Computed values

When Os–vacancy pair on the Al sublattice in intermetallic Os2Al3 [I4/mmm] is calculated with RPBE (remark: the same calculation in r2SCAN missed its lab check on diffusion in compounds; its lowest form is Os vacancy plus 2 × Os on Al's site; uses lower magnetic states in which it wasn't relaxed), the in-plane migration energy Em (⊥ c) is 1.55 eV, the sum of defect formation energy and basal-plane migration barrier, stoichiometric crystal at 300 °C is 4.24 eV and the saddle-point energy relative to the unreconstructed defect, in the basal plane is 0.88 eV.
We ran PBEsol on the Si adatom on Si-terminated fluorite NiSi2(311) (without reconstruction, thermodynamically most stable termination) (remark: the same calculation in r2SCAN missed its lab check on pure metals' adatoms; a lower path may exist; this ideal face wouldn't be stable in equilibrium) and found that its hopping barrier along [0-11] is 0.95 eV and its barrier height for migration crosswise to [0-11] is 1.24 eV.
We ran optB86b-vdW on r²SCAN geometries on Ru migration by the vacancy mechanism in TiAlN2 [I41/amd] (an ordered alloy, on N's site, paired with a vacancy of N) (remark: not checked against measurements; a lower path may be missing; activation energies built on it missed their lab check) and found that its migration energy for three-dimensional diffusion is 3.55 eV and its energy of the highest solute–vacancy exchange transition state above the lowest-energy solute–vacancy pair is 3.55 eV.
We ran optB86b-vdW on r²SCAN geometries on molybdenum diffusing by the vacancy mechanism in Os [P63/mmc] (occupying the Os lattice site, associated with a missing Os atom) (remark: not checked against measurements) and found that its activation energy for migration within the (001) plane is 3.08 eV, its upper bound on the barrier to 3D long-range migration, Em is 3.22 eV and its impurity–vacancy binding energy (positive if attractive) is -0.02 eV.